Task: estimate the rMS-RPBEl result for BaNiSn2 (R-3m) (remark: doubtful: it includes the strain energy of another functional's geometry).
Answer: ΔH_f -0.49 eV/atom

Task: estimate the PBEsol result for rhombohedral Ba2AgO2F (R-3m, rhombohedral).
Answer: Voigt–Reuss–Hill shear modulus 12.86 GPa, Young's modulus (Voigt–Reuss–Hill average) 35.55 GPa, elastic modulus C11 78.32 GPa, elastic modulus C12 51.33 GPa, elastic modulus C13 38.75 GPa and elastic modulus C33 54.87 GPa

Task: estimate the PBEsol+DMFT result for indium-site manganese (MnIn) (site 1 of 2) in orthorhombic indium monoantimonide (Cmcm, orthorhombic) (16.7% Mn-doped).
Answer: largest local d moment surviving at long times in the paramagnet 4.109 μB and largest equal-time local magnetic moment of any d shell 4.169 μB

Q: What does HSE03 give for a (101) surface slab of NiAu2Zn3 (~9 Å thick, indexed on the ordered crystal's axes, outermost Au replaced by Pt) (remark: doubtful)?
A: The DOS within ~0.2 eV of E_F is 0.290 states/eV per atom.

Q: What does PBEsol+DMFT give for the tetragonal FeZn(110) surface (P4/mmm, tetragonal) (film thickness 10.7 Å)?
A: The largest local d moment surviving at long times in the paramagnet is 2.326 μB and the largest equal-time local magnetic moment of any d shell is 2.554 μB.

Task: estimate the PBEsol result for the orthorhombic YNiGa(010) surface (Pnma, orthorhombic) (film thickness 8.5 Å).
Answer: computed bandgap 0.00 eV

Task: estimate the r²SCAN+D3(BJ) result for a nanosheet of diindium pentatelluride(II) (layer count 2) (remark: doubtful: the cells may differ in a second way, such as a distortion that only some of them made, so their differences needn't come from the stated change).
Answer: hole effective mass (harmonic mean over directions) 0.638 m0

Task: estimate the rVV10 result for monoclinic nickel phosphorus triselenide (C2/m, monoclinic) (remark: not the ground state).
Answer: average volume per atom 22.0 Å³/atom

Q: What does r²SCAN+D4 give for the trigonal MgZn2F6(10-10) surface (P-31m, trigonal) (film thickness 17.7 Å)?
A: The computed bandgap is 5.12 eV.

Q: What does HISS give for orthorhombic CaSO (Imm2, orthorhombic) (remark: doubtful: the cell and its end members may not have kept one structure)?
A: The alloy formation enthalpy from the Immm parent compounds CaO2 and CaS2 is -89.58 meV/atom.

Task: estimate the PBEsol result for the orthorhombic NbW3Mo8(010) surface (Cmmm, orthorhombic) (film thickness 4.7 Å).
Answer: vacuum work function 4.11 eV

Task: estimate the BEEF-vdW result for monoclinic WHfTeS3 (Cm, monoclinic).
Answer: average volume per atom 23.6 Å³/atom